Formula & Space group & Theory & Volume per atom [Å³ per atom] \\
\hline
Al3 B2 In2 Sb7 & R3m & r²SCAN & 27.9 \\